First-principles data

At the DFT-PBEsol level, TaNb3O8 (space group P2/m, No. 10) shows an electronic DOS in a window of about ±0.4 eV centered on the Fermi energy of 0.441 states/eV per atom.

According to rev-vdW-DF2, VReS4 (space group P-3m1, No. 164) (at 0.5 GPa) has an electronic DOS in a window of about ±0.4 eV centered on the Fermi energy of 0.728 states/eV per atom, a spin polarisation of the electronic states near the Fermi level of -4.51 % and a largest local magnetic moment (spin contribution) of 0.496 Bohr magnetons.

According to DFT-PBE, TiVSi2 (space group Pmm2, No. 25) (+2.4% biaxial strain in the (010) plane) has an electronic DOS in a window of about ±0.4 eV centered on the Fermi energy of 0.718 states/eV per atom and a direction-averaged in-plane stress σ_ip (positive for tension) of 3.793 GPa.

According to DFT-r2SCAN, NbWSe4 (space group C2/m) (+2% biaxial strain in the (100) plane) (remark: doubtful) has an electronic DOS in a window of about ±0.4 eV centered on the Fermi energy of 0.430 states/eV per atom.

According to DFT-PBEsol, TiTaNb2Co8 (space group R3m) (+3% biaxial strain in the (0001) plane, other dimensions held) has an electronic DOS in a window of about ±0.4 eV centered on the Fermi energy of 1.561 states/eV per atom, an elastic strain energy of 37.15 meV per atom and a direction-averaged in-plane stress σ_ip (positive for tension) of 15.59 GPa.

According to WC, TaSi3C4 (space group P3m1, No. 156) (-3% uniaxial strain along [11-20]) has an electronic DOS in a window of about ±0.4 eV centered on the Fermi energy of 0.159 states/eV per atom.

According to DFT-PBEsol, HfZrTiN3 (space group C2/m, No. 12) (+0.5% biaxial strain in the (001) plane) has an electronic DOS in a window of about ±0.4 eV centered on the Fermi energy of 0.311 states/eV per atom, an elastic strain energy of 0.808 meV per atom and a direction-averaged in-plane stress σ_ip (positive for tension) of 2.489 GPa.

According to DFT-PBEsol, Mo4GaSe8 (space group F-43m, No. 216) (remark: doubtful) has an electronic DOS in a window of about ±0.4 eV centered on the Fermi energy of 0.379 states/eV per atom and a spin polarisation of the electronic states near the Fermi level of -20.47 %.

According to DFT-r2SCAN, Si11C (space group Cm, No. 8) (+1.5% shear strain between [010] and [001]) has an electronic DOS in a window of about ±0.4 eV centered on the Fermi energy of 0.057 states/eV per atom, an elastic strain energy of 0.845 meV per atom and a shearing stress (τ) of 0.988 GPa.

According to DFT-PBEsol, WMo3Si8 (space group C2/m, No. 12) (+1.6% biaxial strain in the (001) plane) has an electronic DOS in a window of about ±0.4 eV centered on the Fermi energy of 0.140 states/eV per atom, an elastic strain energy of 10.64 meV per atom and a direction-averaged in-plane stress σ_ip (positive for tension) of 7.859 GPa.

At the GFN1-xTB (tight binding) level, As2AlB3N6 (space group P3m1) (at 8 GPa) shows an electronic DOS in a window of about ±0.4 eV centered on the Fermi energy of 0.225 states/eV per atom.

At the DFT (LDA) level, Ga3Al3N4As2 (space group Pmm2, No. 25) (+2% uniaxial strain along [010]) shows an electronic DOS in a window of about ±0.4 eV centered on the Fermi energy of 0.110 states/eV per atom.

At the DFT-r2SCAN level, Ga6N5As (space group Cm, No. 8) shows an electronic DOS in a window of about ±0.4 eV centered on the Fermi energy of 0.037 states/eV per atom.

According to DFT-PBE, Ta3W2Cr3N4 (space group P4mm) (+2.4% biaxial strain in the (001) plane) has an electronic DOS in a window of about ±0.4 eV centered on the Fermi energy of 0.430 states/eV per atom, an elastic strain energy of 26.84 meV per atom and a direction-averaged in-plane stress σ_ip (positive for tension) of 15.12 GPa.

According to DFT-PBEsol, spinel CuCr2Se4 (+1.6% uniaxial strain along [001]) has an electronic DOS in a window of about ±0.4 eV centered on the Fermi energy of 0.348 states/eV per atom, a spin polarisation of the electronic states near the Fermi level of 66.94 %, a largest local magnetic moment (spin contribution) of 2.765 Bohr magnetons, an elastic strain energy of 1.227 meV per atom and an axial stress under uniaxial loading (tensile positive) of 1.320 GPa. Measurements on unstrained CuCr2Se4 (spinel, Fd-3m) find an ordered moment of 2.3179 μB (for Cr, 298 K, B site).

According to PBE+D3(BJ), AlB2As3 (space group P-6m2, No. 187) has an electronic DOS in a window of about ±0.4 eV centered on the Fermi energy of 0.263 states/eV per atom.

At the DFT-r2SCAN level, Ta2Nb5VN8 (space group P3m1, No. 156) (at 6 GPa) shows an electronic DOS in a window of about ±0.4 eV centered on the Fermi energy of 0.335 states/eV per atom.

At the DFT-PBEsol level, Pd4GeSi (space group P-6, No. 174) (-1% biaxial strain in the (0001) plane) shows an electronic DOS in a window of about ±0.4 eV centered on the Fermi energy of 0.213 states/eV per atom, an elastic strain energy of 1.269 meV per atom and a direction-averaged in-plane stress σ_ip (positive for tension) of -1.310 GPa.

At the DFT (LDA) level, HfZrNb2W2 (space group Pmma, No. 51) (on the lattice of HfZrV2W2) shows an electronic DOS in a window of about ±0.4 eV centered on the Fermi energy of 0.758 states/eV per atom.

At the DFT-PBEsol level, MnFe2Pd4Ni5 (space group Pmm2) (+2% biaxial strain in the (001) plane, other dimensions held) shows an electronic DOS in a window of about ±0.4 eV centered on the Fermi energy of 0.845 states/eV per atom, a spin polarisation of the electronic states near the Fermi level of -46.01 %, a largest local magnetic moment (spin contribution) of 3.513 Bohr magnetons, an elastic strain energy of 12.94 meV per atom and a direction-averaged in-plane stress σ_ip (positive for tension) of 8.040 GPa.

At the r2SCAN+rVV10 level, WTi3Se3Te5 (space group P3m1, No. 156) (on the lattice of WMo3Se3Te5) shows an electronic DOS in a window of about ±0.4 eV centered on the Fermi energy of 0.544 states/eV per atom.

According to revPBE, RuCoCu4Al6 (space group P2/m, No. 10) (at 6 GPa) has an electronic DOS in a window of about ±0.4 eV centered on the Fermi energy of 0.422 states/eV per atom.

According to LAK, Ti4FeS8 (space group C2/m, No. 12) (at 2.5 GPa) has an electronic DOS in a window of about ±0.4 eV centered on the Fermi energy of 0.445 states/eV per atom.

According to DFT-PBEsol, Hf3TiNb2N6 (space group P-3m1, No. 164) has an electronic DOS in a window of about ±0.4 eV centered on the Fermi energy of 0.367 states/eV per atom.